Calculated properties

atomic H adsorbed on Al/Cu-terminated θ-CuAl2(101) was studied in RPBE//rev-vdW-DF2 (remark: the same calculation in rev-vdW-DF2 missed its lab check), where its E<sub>form</sub> (ref. H<sub>2</sub>(g)) equals -0.17 eV.
atomic H adsorbed on Ru(0001) precovered with 1.9 cod per nm² (1.59 nm² cell, cod: 1,5-cyclooctadiene) was studied in rev-vdW-DF2 (remark: this method missed its lab check on clean surfaces), where its E<sub>form</sub> (ref. H<sub>2</sub>(g)) equals -0.50 eV.
Within HSE06, a vacancy on the Si site near the Al<sub>2</sub>O<sub>3</sub>-on-4H-SiC(0001) interface (0.8 Å into the 4H-SiC from interface 1, the Si face, (0001), of 4H-SiC against Al2O3, at a site bonded to 3 C + 1 O, Fermi level at the VBM of 4H-SiC, against Si) (remark: one site in one model; the defect moves or rebonds away from this site; not converged with the cell's size; not checked against measurements) is found to have an E^f (q = -3) of 12.30 eV and an E^f (q = -4) of 13.67 eV.
Hf(MeCp)2(NH) adsorbed on Hf/N-terminated HfN(100) was studied in rev-vdW-DF2 (remark: this method missed its lab check; an adsorbate's ring lies on the surface, and has nearly left its metal), where its formation energy relative to Hf(s), CH<sub>4</sub>(g), NH<sub>3</sub>(g) and H<sub>2</sub>(g) equals 8.14 eV.
atomic O adsorbed on Mo(321) precovered with 13.2 O per nm² (1.67 nm² cell) was studied in optB88-vdW//rev-vdW-DF2 (remark: the same calculation in rev-vdW-DF2 missed its lab check on clean surfaces; the layer rearranges into a lower form than its reference), where its E<sub>form</sub> using H<sub>2</sub>O gas and H<sub>2</sub> gas as references equals -1.94 eV.
Within HSE06, aluminum vacancy (V_Al) in the vicinity of the Al<sub>2</sub>O<sub>3</sub>/Al<sub>0.25</sub>Ga<sub>0.75</sub>N(0001) interface (6.0 Å into the Al0.25Ga0.75N from interface 1, the Ga face, (0001), of Al0.25Ga0.75N against Al2O3, at a site bonded to 4 N, Fermi level at the VBM of Al0.25Ga0.75N, against fcc Al) (remark: one site in one model; a broken-symmetry spin state; a hybrid's energy for a metal is a doubtful reference; not checked against measurements) is found to have an E^f (q = +1) of 8.85 eV.
Within RPBE//rev-vdW-DF2, CCHCHCCHC adsorbed on Al/Ru-terminated RuAl(110) (remark: the same calculation in rev-vdW-DF2 missed its lab check) is found to have an E<sub>form</sub> using CH<sub>4</sub> gas and H<sub>2</sub> gas as references of 8.56 eV.
Within RPBE//rev-vdW-DF2, adsorbed Al(acac)(CH<sub>3</sub>) on the aluminum-terminated (100) face of NiAl (acac: acetylacetonate) (remark: the same calculation in rev-vdW-DF2 missed its lab check) is found to have a formation energy relative to Al(s), CH<sub>4</sub>(g), H<sub>2</sub>O(g) and H<sub>2</sub>(g) of 3.86 eV.